Q: What does TASK give for MgIn₂SnO₆ (P-3m1)?
A: The electron effective mass is 0.27 m_e.

Task: estimate the LDA result for SrW₂S₆ (C2/m).
Answer: electron effective mass 0.50 m_e

Task: estimate the LAK result for BeAs₂ (C2/c) (+0.8% equibiaxial strain in (001)).
Answer: electron effective mass 0.28 m_e

Q: What does WC give for Pb₄CdSe₂Te₃ (R3m)?
A: The electron effective mass is 0.16 m_e.

Task: estimate the AM05 result for ordered PbZnS₁.₅Te₀.₅ (Amm2).
Answer: electron effective mass 0.43 m_e

Task: estimate the optB88-vdW result for C16H6S6 (C2/c) (at 1.5 GPa).
Answer: electron effective mass 2.52 m_e

Q: What does r2SCAN+rVV10+SOC give for SnAt₂ (R-3m)?
A: The electron effective mass is 0.13 m_e.

Task: estimate the HSE06+D3 result for C₄F₆ (R-3m) (under an applied pressure of 6 GPa).
Answer: electron effective mass 3.13 m_e